DFT results

When the (001) facet of sanmartinite (zinc tungsten oxide) (10.0 Å slab) is calculated with HSE06@PBE, the calculated E_gap is 5.07 eV.